We ran r2SCAN on Ta3Nb2W in P21/m and found that its minimum Ta–W interatomic distance is 2.78 Å, its minimum Nb–W interatomic distance is 2.80 Å and its minimum Ta–Nb interatomic distance is 2.82 Å.
When orthorhombic La₃Mg₂Ga in Cmmm, No. 65 is calculated with r2SCAN, the minimum La–Ga interatomic distance is 3.21 Å and the minimum La–Mg interatomic distance is 3.40 Å.
We ran r2SCAN on cubic Mg₃TiIr₂ in Fd-3m, No. 227 and found that its minimum Ti–Ir interatomic distance is 2.60 Å and its minimum Mg–Ir interatomic distance is 2.78 Å.
When monoclinic Ag₃Au₈In in P2/m, No. 10 is calculated with r2SCAN, the Au–Au nearest-neighbor distance is 2.90 Å, the Ag–Ag nearest-neighbor distance is 2.91 Å and the minimum Au–In interatomic distance is 2.92 Å.
When monoclinic Fe₃Ni₆Ga in P2₁/m, No. 11 is calculated with r2SCAN, the Ni–Ni nearest-neighbor distance is 2.41 Å, the minimum Ni–Ga interatomic distance is 2.43 Å and the minimum Fe–Ni interatomic distance is 2.45 Å.
When KNaF2 in R-3m is calculated with r2SCAN, the minimum Na–F interatomic distance is 2.37 Å and the minimum K–F interatomic distance is 2.60 Å.
We ran r2SCAN on orthorhombic Ba₃CaSn₃ in Cmcm, No. 63 and found that its Sn–Sn nearest-neighbor distance is 3.04 Å, its minimum Ca–Sn interatomic distance is 3.32 Å and its minimum Ba–Sn interatomic distance is 3.62 Å.
We ran r2SCAN on Ta5Mn4Ru in P4/mmm and found that its minimum Ta–Mn interatomic distance is 2.61 Å and its minimum Ta–Ru interatomic distance is 2.72 Å.
We ran r2SCAN on CsCoIO6 in P312 and found that its minimum Co–O interatomic distance is 1.87 Å, its minimum I–O interatomic distance is 1.90 Å and its minimum Cs–O interatomic distance is 3.04 Å.
We ran r2SCAN on tetragonal Sr₂Au₄Ga₃Sb in P-4m2, No. 115 and found that its minimum Au–Ga interatomic distance is 2.53 Å, its minimum Au–Sb interatomic distance is 2.79 Å and its minimum Sr–Au interatomic distance is 3.45 Å.
We ran r2SCAN+U on triclinic FeP₂TeO₈ in P-1, No. 2 and found that its minimum P–O interatomic distance is 1.50 Å, its minimum Fe–O interatomic distance is 1.93 Å and its minimum Te–O interatomic distance is 1.95 Å.
We ran r2SCAN+rVV10 on rhombohedral Lu₂SiAt₂ in R-3m, No. 166 and found that its minimum Lu–Si interatomic distance is 2.81 Å and its minimum Lu–At interatomic distance is 3.18 Å.